First-principles data

r2SCAN with HSE06 band edges run on anatase TiO2, Mn_i (remark: a lower state may be missing; less sure for a partly filled d or f shell; an unsure finite-size correction; the host's gap is unsure) finished: (+4/+5) level relative to the valence band maximum = 1.03 eV, (+4/+5) level's depth below the conduction band minimum = 2.60 eV
rev-vdW-DF2//r2SCAN+rVV10 run on I-covered Ir(111) at a coverage of 5.2 I atoms/nm², starting from the clean surface, reaction 1/2 I2(g) → I(surface), A = 0.76 nm² per surface cell (remark: r2SCAN+rVV10 missed its lab check) finished: integral reaction energy at this coverage, averaged from zero coverage = -1.84 eV, average ΔE of reaction over the coverage range from 3.9 per nm² to the present coverage = -1.72 eV
LAK on r2SCAN geometries run on amorphous In-Ga-Zn-O (In:Ga:Zn = 3:2:1), In atom (neighbours O at 2.10, 2.17, 2.24, 2.24, 2.25 and 2.40 Å; nearest metal Ga at 3.06 Å; 4.6 Å from the defect) at an O vacancy (charge +1; the missing O was bonded to 3 In and 1 Ga; nearest metals Ga at 1.8 Å, In at 2.3 Å, In at 2.6 Å, In at 2.7 Å and In at 3.7 Å) (remark: not checked against measurements; a learned potential made the glass; the isotropic part lacks core polarization; this form is never the stable one in HSE06) finished: isotropic ¹¹⁵In HFCC = 86.0 MHz, A_min(¹¹⁵In) (hyperfine principal value of smallest magnitude) = 84.0 MHz, principal hyperfine parameter Aii of ¹¹⁵In (second largest in magnitude) = 84.0 MHz, principal ¹¹⁵In hyperfine coupling constant of greatest magnitude = 90.0 MHz
r²SCAN run on low-density a-InGaZnO4 (ρ = 5.53 g/cm³), O atom (bonded to 2 In and 2 Zn; 3.44 Å from the defect) at interstitial H (charge +1; as a hydroxyl; nearest metals In at 2.6 Å, In at 2.7 Å, Zn at 2.8 Å, Zn at 3.0 Å and In at 3.1 Å) (remark: such values missed their lab check; a learned potential made the glass; the sign means little, as η is near 1) finished: nuclear quadrupole coupling constant C_Q of ¹⁷O = -1.94 MHz, ηQ = 0.90
r2SCAN+rVV10 run on adsorbed HBr on amorphous SiO2 at an OH coverage of 4.1 groups per nm², adsorbed without dissociation, 0.69/nm² (remark: this method missed its lab check; one small patch, and a learned potential made the glass; the surface is metastable, as it has a lower form) finished: adsorption energy E_ads (negative = exothermic) = -0.49 eV
HSE06 run on β-SiC, Va_C, 3C polytype, charge +1, spin 1/2, about Cs symmetry, nucleus: Si with 3 C at 1.86 to 1.90 Å, 3.04 Å from the atom with the most spin finished: ∫(ρ↑ − ρ↓) dV over the atom's Voronoi cell = 0.143 electrons, site-projected net spin of s character (PAW sphere) = 0.012 electrons, PAW-sphere p spin population of the atom = 0.043 electrons, d contribution to the site's PAW-sphere spin magnetisation = 0.007 electrons
r2SCAN ΔSCF on r2SCAN+rVV10 geometries run on AlN(10-10) slab with each top Al terminated by a single NH2 and each top N by a single H, N atom (in C2H7AlN; bonded to 2 H and Al; accepting 2 H bonds from N, donating an H bond to N) of the adsorbed product of the step N-AlEt2* + NH3 → N-AlEt(NH2)* + C2H6 (earlier: AlEt3 monomer binds at N-H and loses Et as C2H6), areal coverage of 1.08 per square nanometer (remark: not checked against measurements; the product may have lower forms) finished: N 1s binding energy shift relative to N bonded to 3 H in gas-phase NH3 = -3.83 eV, initial-state contribution to the N 1s core-level shift relative to N bonded to 3 H in gas-phase NH3 = -1.28 eV, final-state effect on the N 1s core-electron binding energy shift from N bonded to 3 H in gaseous NH3 = -2.55 eV
r2SCAN with HSE06 band edges run on ferroelectric LiNbO3 in R3c, rhombohedral, Al_i (remark: a lower state may be missing; the guest may have taken a host atom's site; a further charge may be stable) finished: most positive stable charge = 3 e